Computed values

LaNi2Zn4 (P42/mnm) was studied in r2SCAN, where its σ_abs/V for a small spherical nanoparticle in water at λ = 400–700 nm equals 15 μm²/μm³ and its σ_abs/V for a small spherical nanoparticle in water at λ = 700–1350 nm equals 4.9 μm²/μm³.

Within r2SCAN, antiperovskite Fe₄N is found to have an average QTAIM atomic volume of Fe of 11.5 Å3 and an average QTAIM atomic volume of N of 8.3 Å3.